- alpha-quartz SiO2 [P3221], Zr on Si's site next to interstitial K, charge 0, spin 1/2, about C1 symmetry, nucleus: Si with 4 O at 1.58 to 1.63 Å, 3.23 Å from the atom with the most spin: DD-PBE0 on HSE06 geometries (remark: this charge is never the stable one) spin-up minus spin-down electron count in the atom's Voronoi cell 0.003 electrons
- HfO2 [Pca21], Ti on Hf's site next to interstitial O, charge +1, spin 1/2, about C1 symmetry, nucleus: Hf with 7 O at 2.03 to 2.25 Å, 4.61 Å from the atom with the most spin: DD-PBE0 on HSE06 geometries (remark: this charge is never the stable one; the electron may be partly the host's own) spin-up minus spin-down electron count in the atom's Voronoi cell 0.001 electrons